At the PBEsol level, B4NP2As in Amm2 shows a lowest optical phonon at the zone centre (negative if imaginary) of 168.8 cm⁻¹.
According to PBE+D3(BJ), GaP (gallium phosphide) (strained +3% in shear between [110] and [001]) has a lowest optical phonon at the zone centre (negative if imaginary) of 355.5 cm⁻¹.
At the PBE level, GaB2As3 in Imm2 shows a lowest optical phonon at the zone centre (negative if imaginary) of 97.45 cm⁻¹.
According to PBE, InGaAlP3 (indium gallium aluminum phosphide) in Imm2 ((001)-plane biaxial strain: -1%) has a lowest optical phonon at the zone centre (negative if imaginary) of 74.45 cm⁻¹, a mean electronic relative permittivity of 9.937 and a long-wavelength refractive index (mean over directions) of 3.152.
According to BLYP+D3, chalcopyrite ZnSnSb2 (+1.6% uniaxial strain parallel to [001]) (remark: doubtful: the differences between the cells may be largely numerical noise or rounding) has a lowest optical phonon at the zone centre (negative if imaginary) of 45.72 cm⁻¹.
According to PET-MAD-S 1.6 (machine-learned potential), the Pd-Al-Pb compound Pd4Al3Pb in R3 has a lowest optical phonon at the zone centre (negative if imaginary) of 85.49 cm⁻¹.
According to PET-OMat-S (machine-learned potential), InTe in Fm-3m (-3.6% biaxial strain in the (001) plane) has a lowest optical phonon at the zone centre (negative if imaginary) of -29.70 cm⁻¹.
At the PET-OMat-S (machine-learned potential) level, the Ir-Co compound IrCo3 in Pm-3m shows a lowest optical phonon at the zone centre (negative if imaginary) of 134.5 cm⁻¹.
At the PET-OMAD-S (machine-learned potential) level, Ag2Se (silver selenide) in Fm-3m shows a lowest optical phonon at the zone centre (negative if imaginary) of 74.53 cm⁻¹.
According to GFN1-xTB (tight binding), GeSi5 in P3m1 ((0001)-plane biaxial strain: +1.5%) has a lowest optical phonon at the zone centre (negative if imaginary) of 73.40 cm⁻¹.
At the PBEsol level, Ga6PAs2Sb3 in P3m1 shows a lowest optical phonon at the zone centre (negative if imaginary) of 32.15 cm⁻¹.
According to r2SCAN, hexagonal MoP ((10-10)-plane biaxial strain: +1%) has a lowest optical phonon at the zone centre (negative if imaginary) of 384.6 cm⁻¹.
According to PET-MAD-S 1.6 (machine-learned potential), a sheet of HfZrO4 (+2% uniaxial strain in its plane, at right angles to a shortest lattice vector, other dimensions held) has a lowest optical phonon at the zone centre (negative if imaginary) of 72.12 cm⁻¹.
At the PBE level, Ca2NH in P-3m1 (strained +3% in shear between [11-20] and [1-100]) (remark: doubtful) shows a lowest optical phonon at the zone centre (negative if imaginary) of 140.8 cm⁻¹.
At the PBE level, a nanosheet of HfZrS4 (hafnium zirconium sulfide) shows a lowest optical phonon at the zone centre (negative if imaginary) of 51.62 cm⁻¹.
According to r2SCAN, HfN (hafnium nitride) in P6_3/mmc (+3.6% uniaxial strain parallel to [0001]) has a lowest optical phonon at the zone centre (negative if imaginary) of 117.0 cm⁻¹.